First-principles data

Compound	Symmetry	Functional	Heat of formation [eV atom⁻¹]
Mn-Rh compound Mn₂Rh	I4/mmm	r2SCAN	-0.40